DFT results

Task: estimate the r2SCAN result for pyrite-type platinum diantimonide(111) (terminated by 3 Sb over Sb).
Answer: tensile surface stress averaged over directions 1.5 N/m

Task: estimate the r2SCAN+U result for the (100) surface of BaLa2NiO5 in Immm (ending in BaLa2NiO5 over BaLa2NiO5).
Answer: tensile surface stress averaged over directions 0.0 N/m